Simulation summary

- Ag2 Au5 [R-3m]: LDA density of states within about 0.2 eV of the Fermi level 0.281 states/eV per atom
- CsTlMg2Sb2 [P-3m1]: HSE06 calculated band gap 0.48 eV
- Bi2 Mg1 O4 [C2/m], 1.5 GPa: HSE06 calculated band gap 2.79 eV
- lithium potassium tungstate [I-4]: PBEsol calculated band gap 4.93 eV
- sulfur [C2/c], 1.5 GPa: HLE16 calculated smallest direct gap 2.313 eV
- B3 Ga4 P7 [Imm2]: r2SCAN mean electron mass 0.33 m_e
- V3SiO [Cmcm]: HISS density of states within about 0.2 eV of the Fermi level 0.334 states/eV per atom
- Pt6 Ti1 Y1 [P4/mmm], +2.25% [110]/[001] shear strain: r2SCAN density of states within about 0.2 eV of the Fermi level 0.460 states/eV per atom, energy relative to the unstrained cell 2.814 meV/atom, shear stress 2.483 GPa
- Ge2 Si3 Sn2 [R3m]: PBEsol volume 24.6 Å³/atom
- Na2TeO4 [I4/mmm]: LMBJ hole mass (harmonic mean over directions) 2.977 m_e
- Ge4 Ir1 Pd3 [C2/m]: HSE06 density of states within about 0.2 eV of the Fermi level 0.259 states/eV per atom
- Mn3 Sn2 [Pnma], +5.4% [100]/[010] shear strain: PBEsol net moment 1.30 μB/atom